{"compound": "hydroxylated m-ZrO2(-111) slab with 4.5 bridge-bonded OH per nm² of surface", "system": "C atom (in C6H13S; bonded to 2 H and 2 C; one of 4 alike) of reacted HexSH (split into C6H13S (on Zr) and H (on O)), surface coverage 0.75 nm⁻²", "method": "HSE06 ΔSCF on r2SCAN+rVV10 geometries", "remark": "its lab check passed, but had no case like this; other products may be lower", "core-level C 1s binding energy (from the vacuum level of the adsorbate-free surface, calibrated to one measured line) [eV]": 289.23}
{"compound": "Ru(0001), with a quarter layer of O in hcp hollows (2×2)", "system": "C atom (bonded to 3 H and Si; C-Si 1.86 Å; one of 4 alike) of intact adsorbed SiMe3(NHSiMe3), coverage 0.99 per nm²", "method": "PBEsol ΔSCF on r2SCAN+rVV10 geometries", "remark": "its lab check passed, but had no case like this; the hole is probably overscreened in this small cell", "core-level C 1s binding energy (from the Fermi level, calibrated to one measured line) [eV]": 284.09}
{"compound": "amorphous SiO2 with 4.1 OH per nm²", "system": "C atom (in a molecule with no bond to the surface; bonded to 3 C and Hf; one of 2 alike) of intact adsorbed Hf(MeCp)2Me(OMe), coverage 0.69 per nm²", "method": "r2SCAN ΔSCF on r2SCAN+rVV10 geometries", "remark": "its lab check passed, but had no case like this; one small patch, and a learned potential made the glass; the surface is metastable, as it has a lower form", "core-level C 1s binding energy (from the vacuum level of the adsorbate-free surface, calibrated to one measured line) [eV]": 290.23}
{"compound": "amorphous Si2N2O with 1.7 NH2, 3.4 OH and 3.4 NH per nm²", "system": "C atom (in C5HF6O2, which has no bond to the surface; bonded to 3 F and C; one of 2 alike) of reacted hexafluoroacetylacetone (enol) (split into C5HF6O2 (with no bond to the surface) and H (on N)), coverage 0.85 per nm²", "method": "r2SCAN ΔSCF on r2SCAN+rVV10 geometries", "remark": "its lab check passed, but had no case like this; one small patch, and a learned potential made the glass; the surface is metastable, as it has a lower form; other products may be lower", "core-level C 1s binding energy (from the vacuum level of the adsorbate-free surface, calibrated to one measured line) [eV]": 296.53}
{"compound": "clean Si(100)-p(2×2) with buckled dimers", "system": "C atom (in C3H9Si; bonded to 3 H and Si; one of 3 alike) of the adsorbed product of the step SiMe3(NMe2) → SiMe3* + NMe2*, surface coverage 0.85 nm⁻²", "method": "PBEsol ΔSCF on r2SCAN+rVV10 geometries", "remark": "its lab check passed, but had no case like this; the product may have lower forms", "core-level C 1s binding energy (from the vacuum level of the adsorbate-free surface, calibrated to one measured line) [eV]": 289.22}
{"compound": "gaseous di-sec-butylamine (HNsBu2)", "system": "C atom (bonded to H, N and 2 C; one of 2 alike), isolated molecule", "method": "PBEsol ΔSCF on r2SCAN+rVV10 geometries", "core-level C 1s binding energy (from the vacuum level, calibrated to one measured line) [eV]": 291.06, "core-level C 1s binding-energy shift (relative to C bonded to 4 H in gaseous CH4) [eV]": 0.23}
{"compound": "Ge(100)-(2×1), with one OH and one H on each dimer, and every OH on the same side of the row", "system": "C atom (in C9H24HfN3; bonded to 3 H and C; one of 3 alike) of the adsorbed product of the step O-H* + Hf(NEtMe)4 → O-Hf(NEtMe)3* + HNEtMe, coverage 0.78 per nm²", "method": "r2SCAN ΔSCF on r2SCAN+rVV10 geometries", "remark": "its lab check passed, but had no case like this; the product may have lower forms", "core-level C 1s binding energy (from the vacuum level of the adsorbate-free surface, calibrated to one measured line) [eV]": 289.65}
{"compound": "clean α-Al2O3(0001) surface", "system": "C atom (bonded to 2 H, C and Al; C-C 1.54 Å, C-Al 1.99 Å) of intact adsorbed AlEt3, surface coverage 0.73 nm⁻²", "method": "r2SCAN ΔSCF on r2SCAN+rVV10 geometries", "remark": "its lab check passed, but had no case like this; at best metastable, as a reacted form is lower", "core-level C 1s binding energy (from the vacuum level of the adsorbate-free surface, calibrated to one measured line) [eV]": 288.65}
{"compound": "amorphous HfO2 with 6.7 OH per nm²", "system": "C atom (bonded to 3 H and O; one of 4 alike) of intact adsorbed Hf(OMe)4, coverage 0.84 per nm²", "method": "PBEsol ΔSCF on r2SCAN+rVV10 geometries", "remark": "its lab check passed, but had no case like this; one small patch, and a learned potential made the glass", "core-level C 1s binding energy (from the vacuum level of the adsorbate-free surface, calibrated to one measured line) [eV]": 290.56}
{"compound": "amorphous InGaZnO4 bearing 6.9 OH groups per square nanometer", "system": "C atom (bonded to 3 H and N; one of 8 alike) of intact adsorbed Ti(NMe2)4, surface coverage 0.86 nm⁻²", "method": "PBEsol ΔSCF on r2SCAN+rVV10 geometries", "remark": "its lab check passed, but had no case like this; one small patch, and a learned potential made the glass; the surface is metastable, as it has a lower form", "core-level C 1s binding energy (from the vacuum level of the adsorbate-free surface, calibrated to one measured line) [eV]": 290.39}
{"compound": "bare Co(0001)", "system": "C atom (in C2H6Si; bonded to 3 H and Si; one of 2 alike) of the adsorbed product of the step SiMe3* → SiMe2* + Me* (earlier: SiMe3(NMe2) dissociates at its bond to NMe2), coverage 1.19 per nm²", "method": "r2SCAN ΔSCF on r2SCAN+rVV10 geometries", "remark": "its lab check passed, but had no case like this; the product may have lower forms", "core-level C 1s binding energy (from the Fermi level, calibrated to one measured line) [eV]": 283.82}
{"compound": "hydrogen-passivated Si0.5Ge0.5(100)-2×1 surface (one H on each dimer atom)", "system": "C atom (in C5H11O2; bonded to H, 2 O and C) of reacted tBuCOOH (turned into C5H11O2 (with H from the slab, on Si)), surface coverage 0.82 nm⁻²", "method": "r2SCAN ΔSCF on r2SCAN+rVV10 geometries", "remark": "one random arrangement of the alloy; other products may be lower", "core-level C 1s binding energy (from the vacuum level of the adsorbate-free surface, calibrated to one measured line) [eV]": 292.32}
{"compound": "clean MgO(100) slab", "system": "C atom (bonded to O and W, and to O of the surface) of intact adsorbed W(CO)6, surface coverage 0.71 nm⁻²", "method": "r2SCAN ΔSCF on r2SCAN+rVV10 geometries", "remark": "its lab check passed, but had no case like this; less sure, as electrons probably drifted into a level that the hole pulls down", "core-level C 1s binding energy (from the vacuum level of the adsorbate-free surface, calibrated to one measured line) [eV]": 291.49}
{"compound": "pristine (010) facet of Pnma NiSi (smallest lattice constant b)", "system": "C atom (bonded to N and 2 C) of intact adsorbed aniline, surface coverage 0.89 nm⁻²", "method": "r2SCAN ΔSCF on r2SCAN+rVV10 geometries", "remark": "its lab check passed, but had no case like this; the thin slab distorts; the surface is metastable, as it has a lower form", "core-level C 1s binding energy (from the Fermi level, calibrated to one measured line) [eV]": 285.65}
{"compound": "bare β-Si3N4(10-10)", "system": "C atom (in CH3; bonded to 3 H, and to Si of the surface) of reacted AlMe2Cl (split into CH3Al (on N), CH3 (on Si) and Cl (on Si)), coverage 0.76 per nm²", "method": "PBEsol ΔSCF on r2SCAN+rVV10 geometries", "remark": "its lab check passed, but had no case like this; other products may be lower", "core-level C 1s binding energy (from the vacuum level of the adsorbate-free surface, calibrated to one measured line) [eV]": 290.10}
{"compound": "clean RuAl(110) slab", "system": "C atom (bonded to H and 2 C, and to Ru of the surface; one of 4 alike) of intact adsorbed aniline, surface coverage 1.00 nm⁻²", "method": "r2SCAN ΔSCF on r2SCAN+rVV10 geometries", "remark": "its lab check passed, but had no case like this", "core-level C 1s binding energy (from the Fermi level, calibrated to one measured line) [eV]": 284.24}